Simulation summary

1. SiHCl3(ads) → SiHCl2(ads) + Cl(ads) on WSi2(112) (tetragonal, Si termination, F precoverage 14.5 nm⁻²), 1.24 nm² cell: r²SCAN+rVV10//rev-vdW-DF2 (remark: the same calculation in rev-vdW-DF2 missed its lab check on clean surfaces' barriers; the layer has a lower arrangement that the search missed; the surface itself rearranges; counts from the reactant's rearranged layer; the top may be too high, as its layer is in a higher form than the reactant's; may include a further rebuilding of the surface; only an estimate, as no saddle converged) TS energy vs. gas-phase reactant 2.22 eV
2. reaction RhCp(CO)2* → RhCp(CO)* + CO* on Rh(211) precovered with 7.9 O per nm², 1.78 nm² cell: optB88-vdW//rev-vdW-DF2 (remark: the same calculation in rev-vdW-DF2 missed its lab check on clean surfaces' barriers; the barrier may be too high, as the path starts above the reactants' lowest state; the layer rearranges into a higher form than its reference, and a lower one may exist) TS energy vs. gas-phase reactant -1.43 eV, change in transition-state energy from the clean surface, with both energies relative to the gas 3.05 eV
3. the reaction CH3CH2I* → C2H5* + I* on Ru(0001) precovered with 1.3 cod per nm², 1.59 nm² cell, cod: 1,5-cyclooctadiene: optB88-vdW//rev-vdW-DF2 (remark: the same calculation in rev-vdW-DF2 missed its lab check on clean surfaces' barriers; any barrier to entering the layer is left out; further bonds break past the saddle) TS energy vs. gas-phase reactant -1.09 eV
4. acetylacetonate loss Ir(acac)(CO)2* → Ir(CO)2* + acac* over Ir(211) carrying a preadsorbed O layer of 7.7 per nm², 1.82 nm² cell, acac: acetylacetonate: r²SCAN+rVV10//rev-vdW-DF2 (remark: the same calculation in rev-vdW-DF2 missed its lab check on clean surfaces' barriers) TS energy vs. gas-phase reactant -1.41 eV, change in transition-state energy from the clean surface, with both energies relative to the gas 3.59 eV
5. reaction MoH2Cp2* → MoH2(cyclo[CCHCHCHCH])(Cp)* + H* on Mo(321) precovered with 1.8 (Cp) per nm², 1.67 nm² cell: optB88-vdW//rev-vdW-DF2 (remark: the same calculation in rev-vdW-DF2 missed its lab check on clean surfaces' barriers; any barrier to entering the layer is left out) TS energy vs. gas-phase reactant -2.42 eV
6. reaction Al(CH3CH(CH2)CH3)3* → Al(CH3CH(CH2)CH3)2* + CH3CH(CH2)CH3* on Al/Ni-terminated NiAl(110) precovered with 1.8 dmap per nm², 1.64 nm² cell, dmap: 1-dimethylamino-2-propoxide: optB88-vdW//rev-vdW-DF2 (remark: the same calculation in rev-vdW-DF2 missed its lab check on clean surfaces' barriers; the layer rearranges into a higher form than its reference, and a lower one may exist; the search may have missed a lower arrangement of the layer; any barrier to entering the layer is left out) TS energy vs. gas-phase reactant -0.41 eV
7. reaction Sc(Me-amd)Cp2* → Sc(cyclo[CCHCHCHCH])(Me-amd)(Cp)* + H* on Sc/Si-terminated ScSi(010) (axes c < a < b), Me-amd: N,N'-dimethylacetamidinate: rev-vdW-DF2 (remark: this method missed its lab check) TS energy vs. gas-phase reactant -1.68 eV
8. reaction Ni(tmeda)Cl2* → Ni(CH3N(CH2)CH2CH2N(CH3)CH3)Cl2* + H* on Ni/Si-terminated NiSi(111) precovered with 2.6 N(CH3)2 per nm², 1.54 nm² cell, tmeda: tetramethylethylenediamine: optB88-vdW//rev-vdW-DF2 (remark: the same calculation in rev-vdW-DF2 missed its lab check on clean surfaces' barriers; the barrier may be too low, as DFT didn't follow the whole path) TS energy vs. gas-phase reactant 0.18 eV
9. splitting of surface-bound Al(CH3)2Cl into adsorbed Al(CH3)2 and one chlorine adatom on the aluminum-terminated (110) face of Al3Ti precovered with 15.0 fluorine atoms per square nanometer, 1.4 nm² cell: r²SCAN+rVV10//rev-vdW-DF2 (remark: the same calculation in rev-vdW-DF2 missed its lab check on clean surfaces' barriers; the layer has a lower arrangement that the search missed; the surface itself rearranges; the layer rearranges into a higher form than its reference, and a lower one may exist; may include a further rebuilding of the surface; any barrier to entering the layer is left out; only an estimate, as no saddle converged) TS energy vs. gas-phase reactant -1.15 eV
10. reaction Ni(CH2CHCH2)(Cp)* → Ni(Cp)* + CH2CHCH2* on Si-terminated NiSi2(111) precovered with 5.2 CH2CHCH2 per nm², 1.15 nm² cell: optB88-vdW//rev-vdW-DF2 (remark: the same calculation in rev-vdW-DF2 missed its lab check on clean surfaces' barriers; the barrier may be too high, as the path starts above the reactants' lowest state; counts from the reactant's rearranged layer; the top may be too high, as its layer is in a higher form than the reactant's; the search may have missed a lower arrangement of the layer; the path may rise further; a lower path may have been missed; only an estimate, as no saddle converged) TS energy vs. gas-phase reactant 3.14 eV
11. reaction HCl* → Cl* + H* on Ni-terminated δ-Ni2Si(100) (axes b < a < c) precovered with 3.8 SiCl per nm², 1.05 nm² cell: rev-vdW-DF2 (remark: this method missed its lab check on clean surfaces' barriers; any barrier to entering the layer is left out) TS energy vs. gas-phase reactant -0.62 eV
12. reaction Al(CH3)2(Cp)* → Al(CH3)2* + (Cp)* on Al-terminated Ni2Al3(10-11): optB88-vdW//rev-vdW-DF2 (remark: the same calculation in rev-vdW-DF2 missed its lab check) TS energy vs. gas-phase reactant -1.84 eV